Computed values

Calculations on a neutral indium monovacancy (V_In) (next to 3 As and 1 Sb) in ordered InAs0.5Sb0.5 (space group P3m1, #156) (+1% biaxial (0001) strain, 36-atom supercell, elemental reference states) with revPBE (remark: doubtful: it includes the strain energy of another functional's geometry) yield a defect formation energy of 2.60 eV.

Calculations on a neutral Si-on-Sn antisite (next to 3 Ge and 1 Si) in Si3GeSn2 (space group P3m1) (24-atom cell, from the pure elements) with DFT (LDA) (remark: doubtful: it includes the strain energy of another functional's geometry) yield a defect formation energy of 0.06 eV.

Calculations on a neutral S-on-Sn antisite in TiSnS4 (space group P2/m) (24-atom cell, from the pure elements) with DFT-PBE (remark: doubtful: it includes the strain energy of another functional's geometry) yield a defect formation energy of 1.71 eV.

With DFT (LDA), we obtain for a neutral oxygen monovacancy (V_O) (next to 3 Nb) in NbWO4 (niobium tungsten oxide) (space group P-6m2, #187) (24 atoms per supercell, pure elements as reference) (remark: doubtful: it includes the strain energy of another functional's geometry) a defect formation energy of 5.17 eV.

Calculations on a neutral Hf vacancy (next to 4 C and 2 N) in Hf2CN (space group P4/mmm) (32-atom cell, from the pure elements) with PET-OMat-S (machine-learned potential) yield a defect formation energy of 5.38 eV.

With DFT-PBE, we obtain for a neutral O vacancy (site 2 of 6) in MgCdSn2O6 (space group Cm) (30-atom cell, from the pure elements) a defect formation energy of 3.17 eV.

Calculations on neutral arsenic on the aluminum site (As_Al) (next to 2 As and 2 P) in ordered AlP0.25As0.75 (space group Pmm2, #25) (32 atoms per supercell, pure elements as reference) with DFT-PBEsol yield a defect formation energy of 2.33 eV.

With DFT-PBEsol, we obtain for a neutral tantalum monovacancy (V_Ta) (site 2 of 3) in ZrTa7C8 (zirconium tantalum carbide) (space group I4/mmm, #139) (32 atoms per supercell, pure elements as reference) a defect formation energy of 4.63 eV.

With PW91, we obtain for a neutral native tantalum interstitial (Ta_i) in TaNbC (tantalum niobium carbide) (space group P3m1, #156) (27 atoms per supercell, pure elements as reference) (remark: doubtful: it includes the strain energy of another functional's geometry) a defect formation energy of 7.94 eV.

With PET-OMAD-S+D3(BJ) (machine-learned potential), we obtain for a neutral sulfur monovacancy (V_S) in WS2 (tungsten sulfide) (space group P6_3/mmc, #194) (24-atom simulation cell, W-rich chemical potentials) a defect formation energy of 2.17 eV.

Calculations on a neutral germanium monovacancy (V_Ge) (next to 4 Ge) in Ge7C (space group P-43m, #215) (32-atom simulation cell, Ge-rich chemical potentials) with SevenNet-l3i5 (machine-learned potential) yield a defect formation energy of 0.67 eV.

With PET-OMat-S (machine-learned potential), we obtain for a neutral Sb vacancy (next to 2 Al and 2 In) in In2GaAlSb4 (space group Pmm2) (32-atom cell, from the pure elements) a defect formation energy of 2.35 eV.